ZnSiO$_{3}$ (R3m) / sX-LDA / computed band-gap energy: 4.02 eV
Cu3P (P63cm) / GGA-PBEsol / E$_{f}$: -0.06 eV per atom [experimental value: formation enthalpy = -151 kJ/mol (hexagonal, 298 K)]
alpha-UO$_{3}$(10$\bar{1}$0) (P$\bar{3}$m1), 9.8 Å film / r²SCAN / electron affinity: 5.77 eV
Ti3Pd2 (P4/mmm), (110) surface, 6.0 Å film / GGA-PBEsol / electron work function: 4.16 eV
MgRu2Ge2 (P4/mbm), neutral Mg-on-Ru antisite, 30-atom cell, from the pure elements / SevenNet-0 (machine-learned potential) / E$_{f}$: 0.14 eV
RhPd$_{4}$ (R$\bar{3}$m), neutral vacancy on the Pd sublattice (next to 9 Pd and 3 Rh), 35-atom cell, Pd-rich / SevenNet-0 (machine-learned potential) / E$_{f}$: 1.03 eV
Ni$_{4}$Au$_{2}$Sn$_{7}$(1 0 0) (C2/m), 6.6 Å film / HSE / electron work function: 4.55 eV
RuCrO4 (Cmmm) / r2SCAN+rVV10 (remark: doubtful) / near-Fermi-level density of states (DOS, window half-width ≈ 0.2 eV): 0.337 states/eV per atom / spin polarisation in the vicinity of the Fermi level: 60.59 % / largest single-site spin moment (m$_{max}$): 2.066 μ_B
Zr$_{2}$ZnN (P6$_{3}$/mmc), B substituting for N, 25% B / optPBE-vdW / near-Fermi-level density of states (DOS, window half-width ≈ 0.4 eV): 0.664 states/eV per atom
Hf$_{2}$WSi$_{2}$ (P4/mbm) / r²SCAN / near-Fermi-level density of states (DOS, window half-width ≈ 0.4 eV): 0.309 states/eV per atom / shear modulus (VRH average): 125.7 GPa / isotropic Young's modulus in the Voigt–Reuss–Hill (VRH) scheme: 309.3 GPa / elastic stiffness coefficient c$_{11}$: 356.4 GPa / elastic stiffness coefficient c$_{12}$: 136.8 GPa / elastic stiffness coefficient c$_{13}$: 118.5 GPa
SnGe$_{11}$ (Pmm2), neutral vacancy on the Ge sublattice (site 2 of 7), 24-atom cell / r²SCAN / near-Fermi-level density of states (DOS, window half-width ≈ 0.4 eV): 0.173 states/eV per atom
Ir3Ga2Al (P4/mmm) / HSE / computed band-gap energy: 0.00 eV
WIr$_{7}$ (Fm$\bar{3}$m), neutral antisite Ir on the W sublattice, 32-atom cell, W-rich / LAK (remark: doubtful: it includes the strain energy of another functional's geometry) / E$_{f}$: 1.37 eV
HoOF (R-3m), (0001) surface, 12.5 Å film / GGA-PBEsol / largest single-site spin moment (m$_{max}$): 3.859 μ_B
B$_{3}$Si (C2/m), Zn substituting for B (site 4 of 4), 1 in 48 / GGA-PBEsol (remark: doubtful: the moment doesn't fit the electron count, so bands are partly filled on this k-mesh) / total magnetization of the cell: 0.556 μ_B / largest single-site spin moment (m$_{max}$): 0.071 μ_B
chalcopyrite CuGaTe2 (I-42d), Co substituting for Cu, 1 in 8 / LDA / total magnetization of the cell: 0.000 μ_B / largest single-site spin moment (m$_{max}$): 0.000 μ_B
YPdBC (P4/nmm) / r²SCAN / atomic volume: 13.6 Å³/atom
Zr$_{2}$Nb$_{2}$Pd(1 0 1) (I4/mmm), 6.5 Å film / BEEF-vdW / electron work function: 3.48 eV
AgVF$_{6}$ (C2/m) / GGA-PBEsol / E$_{f}$: -2.32 eV per atom
AsP$_{5}$, neutral vacancy on the P sublattice (site 4 of 5) in a sheet, 30-atom cell / sX-LDA (remark: doubtful) / ionisation energy: 5.58 eV
RbLiSnF$_{6}$(11$\bar{2}$0) (P312), 10.8 Å film / r²SCAN / ionisation energy: 7.06 eV
InSnCrF$_{6}$ (P3) / vdW-DF (remark: doubtful) / directional harmonic mean hole mass ⟨1/m$_{h}$*⟩⁻¹: 6.240 mₑ
Co2PtNi8 (C2/m) / SevenNet-l3i5 (machine-learned potential) / atomic volume: 11.3 Å³/atom
MoO$_{2}$ (Fm$\bar{3}$m), P substituting for O, 1 in 32 / r2SCAN-L / total magnetization of the cell: 31 μ_B / largest single-site spin moment (m$_{max}$): 1.778 μ_B
CaZrFe$_{4}$Si$_{4}$ (P4/mmm), neutral vacancy on the Si sublattice (4-fold site), 40-atom cell, from the pure elements / HSE (remark: doubtful: it includes the strain energy of another functional's geometry) / E$_{f}$: 0.06 eV
Pt$_{2}$NiCu$_{5}$ (Pmmm), neutral antisite Cu on the Pt sublattice, 32-atom cell, from the pure elements / r2SCAN+SOC (remark: doubtful: it includes the strain energy of another functional's geometry) / E$_{f}$: 0.49 eV
UO$_{2}$Cl$_{2}$ (R$\bar{3}$m) / rVV10 (remark: doubtful) / electron effective mass m*: 8.93 mₑ
UWC$_{2}$(0 0 1) (Pnma), 11.0 Å film / HSE / electron work function: 5.01 eV
TmZnSn2 (P4/nmm) / WC / near-Fermi-level density of states (DOS, window half-width ≈ 0.2 eV): 4.155 states/eV per atom / spin polarisation in the vicinity of the Fermi level: -89.29 % / largest single-site spin moment (m$_{max}$): 1.255 μ_B
Cu$_{2}$ZrS$_{3}$(0 0 1) (C2/m), 12.8 Å film / r2SCAN+rVV10 / electron affinity: 4.19 eV
Sc$_{8}$InS$_{4}$(1 0 1) (I4/m), 6.9 Å film / HSE (remark: doubtful: it includes the strain energy of another functional's geometry) / specific surface energy: 1.27 J m-2
CrRu$_{2}$(0 1 0) (Pnma), 6.0 Å film / vdW-DF2 (remark: doubtful) / magnetic moment per atom: 0.29 μ_B/atom